amorphous SiO2 with 4.1×10¹⁴ OH/cm², MoO2Cl2 adsorbed on a full inhibitor layer of hexamethyldisilazane (bound by SiMe3(NHSiMe3) + H* → SiC3H9* + SiC3H11N; 2.8 per nm²), 1.45 nm² cell, gas at 10 Pa by transition-state theory on rev-vdW-DF2//r2SCAN+rVV10 (remark: not checked against measurements; one patch of a glass that a learned potential made; the slab has a lower form; with estimated vibrations) -> log10 of the equilibrium fractional coverage by the intact molecule at 400 °C, ignoring reactions -10.9
isolated slab with 5 metal-atom layers built from bulk P42/nmc HfO2 in the (101) orientation, indexed on a 3.6 × 3.6 × 5.2 Å cell, with 4 × (O replaced by 2 F) on each face per 45 Å² cell by r2SCAN+rVV10 (remark: not checked against measurements; it may have no barrier to the lower form; only metastable) -> mean bond length of F bound to 2 cations (inside the film) 2.16 Å, mean Bader charge of F bound to 2 cations (inside the film) -0.78 e
low-density amorphous InGaZnO4 (4.75 g/cm³) with one O atom replaced by Cl, at an O site originally bonded to Ga at 1.82 Å, In at 2.06 Å, In at 2.11 Å by HSE06 (relaxed in HSE06) (remark: a learned potential made the glass; not checked against measurements; one site in one model; a lower form of another sort isn't counted) -> energy change on filling the oxygen vacancy from ½Cl2 (charge 0 before and +1 after, Fermi level at the conduction band edge, negative if favourable) -1.07 eV, energy change on filling the oxygen vacancy from ½Cl2 (charge +2 before and +1 after, Fermi level at the conduction band edge, negative if favourable) -1.67 eV
amorphous In-Ga-Zn oxide (In:Ga:Zn = 4:2:3), O atom (bonded to 2 In and 2 Zn; 3.21 Å from the defect) at an O vacancy (charge 0; the missing O was bonded to 2 In, 1 Ga and 1 Zn; nearest metals In at 1.7 Å, Zn at 1.9 Å, In at 2.5 Å, Ga at 2.6 Å and Zn at 3.5 Å) by HSE06 on r2SCAN geometries (remark: such values missed their lab check; a learned potential made the glass; it may ionize in a larger cell) -> ¹⁷O QCC (C_Q) -3.36 MHz
copper (space group Fm-3m), 1/6[11-2](111) slip, under 2% compressive biaxial strain in the plane by RPBE on r2SCAN geometries (remark: not checked against measurements) -> unstable SFE with out-of-plane relaxation only 141 mJ/m², generalized stacking fault energy (GSFE) at the end of the slip path, relaxed only normal to the fault plane 35.9 mJ/m²
the reaction CH3CH(CH3)OH* → CH3CH(CH3)O* + H* on N/Ti-terminated TiN(100) by r2SCAN+rVV10//rev-vdW-DF2 (remark: not checked against measurements) -> ΔE_rxn (species adsorbed separately) -0.47 eV
gaseous WS2, name: tungsten disulfide by ωB97M-V//ωB97X-D3(BJ) -> tungsten 5d content of the orbital containing the added electron in the relaxed negative ion 59 %, sulfur 3p content of the orbital containing the added electron in the relaxed negative ion 24 %, tungsten 6s content of the orbital containing the added electron in the relaxed negative ion 11 %, excess-electron orbital weight outside the occupied free-atom shells (relaxed anion) 7 %, root-mean-square orbital radius r_rms of the excess electron (relaxed anion) 1.7 Å
polar orthorhombic (Pca21) Hf0.5Zr0.5O2 with Ce on 12.5% of the cation sites, (001) film at +2% biaxial strain, one quasi-random Hf14Zr14Ce4O64 cell by DFT-LDA (remark: not checked against measurements) -> ⟨ε^S⟩, static relative permittivity 27.7, out-of-plane static dielectric constant at fixed strain 28.7, ⟨ε∞⟩ 5.68, static dielectric tensor component ε11 at fixed strain, with 1 along the long axis a 23.8, κ along b (static, fixed strain) 30.6, εc at fixed strain (static, polar axis) 28.7
amorphous In-Ga-Zn-O (In:Ga:Zn = 1:3:6), Zn atom (bonded to 3 O; 3.81 Å from the defect) at an O vacancy (charge 0; the missing O was bonded to 2 Ga and 1 Zn; nearest metals Ga at 1.3 Å, Ga at 1.7 Å, Zn at 2.3 Å, Ga at 3.1 Å and Zn at 3.1 Å) by r²SCAN (remark: such values missed their lab check; a learned potential made the glass) -> electric quadrupole interaction constant C_Q(⁶⁷Zn) 55.4 MHz, quadrupolar asymmetry 0.52
gas-phase dissociative ionization e⁻ + SiMe2(SiMe3) → SiMe2⁺ + SiMe3 + 2 e⁻ by ωB97M-V//ωB97X-D3(BJ) (remark: not checked against measurements) -> 0 K thermochemical limit for the reaction 10.00 eV
cobalt disilicide (space group Fm-3m), freestanding 0.71 nm (100) film, 5 atomic layers, both faces Si-terminated, with 7.1 H atoms/nm² adsorbed in an ordered layer on the top face by RPBE on rescaled r2SCAN geometries (remark: not checked against measurements) -> E_ads per H atom (vs. ½ H2, negative = exothermic, ZPE excluded) -0.48 eV
the gas-phase ion-pair formation e⁻ + TeHI → TeH⁺ + I⁻ + e⁻ by B2GP-PLYP-D3(BJ)//ωB97X-D3(BJ) (remark: not checked against measurements) -> 0 K thermochemical limit for the reaction 7.63 eV
ZrRhGe (space group Pnma), r2SCAN structure, axes b < a < c by LAK + Boltzmann transport with a constant relaxation time (remark: the same calculation in r2SCAN missed its lab check on Hall coefficients for a constant mean free path) -> ordinary RH at 295 K (H ∥ a, low-field limit, negative if electron-like) -0.758 ×10⁻¹⁰ m³/C, normal Hall coefficient at 295 K (low field along b, negative for n-type conduction) 2.29 ×10⁻¹⁰ m³/C, ordinary weak-field Hall coefficient at 295 K with the field along the c axis (negative for electron-like carriers) 1.44 ×10⁻¹⁰ m³/C, 295 K ordinary Hall coeff. (low field, avg. over directions, − for electrons, + for holes) 0.993 ×10⁻¹⁰ m³/C
layered hexagonal (held flat) GaN with Sc on 16.7% of the cation sites, clamped to the wurtzite phase's (0001) plane at +1% biaxial strain, one quasi-random Ga40Sc8N48 cell by GGA-PBEsol (remark: not checked against measurements) -> relative energy with respect to the wurtzite film 373.2 meV per formula unit
amorphous In-Ga-Zn-O (In:Ga:Zn = 3:1:2), O atom (bonded to 4 In; 2.35 Å from the defect) at an O vacancy (charge 0; the missing O was bonded to 3 In and 1 Zn; nearest metals Zn at 1.5 Å, In at 2.0 Å, In at 2.4 Å, In at 2.7 Å and In at 3.4 Å) by r²SCAN (remark: not checked against measurements; a learned potential made the glass; includes a lasting rearrangement of the glass; with the core hole its sign may differ) -> initial-state contribution to the O 1s binding energy shift from the average over O atoms in the defect-free film 0.29 eV, ΔEB(O 1s, initial state) with respect to the same site in the defect-free cell 0.00 eV
Si-doped rutile TiO2 (1 Si replacing Ti in 8 formula units), (001) film at +2% biaxial strain, space group C2 by r2SCAN+rVV10 (remark: not checked against measurements) -> oxygen character of the valence-band-edge states 0.96, fraction of Ti character at the bottom of the conduction band 0.93, fraction of O character at the bottom of the conduction band 0.07